First-principles data

Formula	System	Functional	Remark	FK-model width of a shear domain boundary [nm]
α-In$_{2}$Se$_{3}$-prototype In$_{2}$Te$_{3}$ bilayer (top layer fourfold side down, bottom layer fourfold side up) sliding from AcBbA BcCaB to AcBbA CaAbC	sites lettered from the bottom, anions in capitals	optB86b-vdW	the same calculation in r2SCAN+rVV10 missed its lab check; a layer's own planes slip at some shifts, so it may keep its form only by symmetry; sensitive to the choice of valence shells	3.08